Computed values

| compound | space group | functional | adsorption energy of intact CO (r²SCAN) [eV] |
|---|---|---|---|
| monoclinic NaCaPr$_{6}$Ni$_{16}$In$_{16}$ (001) surface | C2/m | r2SCAN | -1.49 |
| hexagonal SrNi$_{3}$In$_{2}$ (30-31) surface | P6/mmm | r2SCAN | -2.28 |